Ti5Co3Al2 (P4/mmm), (110) surface, 8.1 Å film; r2SCAN (remark: doubtful); near-EF spin polarization: 23.49 %; largest single-site spin moment (m_max): 1.461 μB
Sr3Fe2SnO9 (P-3); r2SCAN (remark: doubtful); near-EF spin polarization: 81.13 %